Simulation summary

formula, system, method, remark, Hf-177 isotropic HFCC [MHz], b(¹⁷⁷Hf) in A∥ = a + 2b [MHz]
monoclinic hafnium oxide, "defect pair of H in an interstitial position and Sn on the Hf site, charge 0, spin 1/2, about C1 symmetry, nucleus: Hf with 7 O at 2.06 to 2.23 Å, 3.95 Å from the atom with the most spin", r²SCAN on HSE06 geometries, this charge is never the stable one; the isotropic part lacks core polarization, 6.67, 0.74